Formula & Space group & System & Functional & Remark & Average volume per atom [Å³/atom] \\
\hline
AlPo$_{2}$Tl & I4/mcm & +3% biaxial strain in the (001) plane & r2SCAN & - & 36 \\
AlAs$_{3}$In$_{2}$ & Imm2 & - & PBEsol & - & 26 \\
B$_{6}$Eu$_{5}$W$_{2}$ & R$\bar{3}$m & - & PBE+U & - & 20 \\
orthorhombic Sr$_{2}$Ca$_{2}$SiGe & Imma & biaxial ε$_{∥}$ = -1.5%, (001) plane & CHGNet 0.3.0+D3(BJ) (machine-learned potential) & doubtful: it relaxed to a cell whose proportions differ from the given one's by over 8% & 30 \\